Simulation summary

compound, symmetry, method, volume [Å³/atom]
TaMoCo, P3m1, MACE-MPA-0 (machine-learned potential), 15.0
Cd4Sn3S2Te5, Cm, DFT-PBEsol, 29.9
InAl5PSb5, P3m1, MACE-MPA-0 (machine-learned potential), 29.1
Li3In, I4/mmm, PET-OMat-S (machine-learned potential), 18.2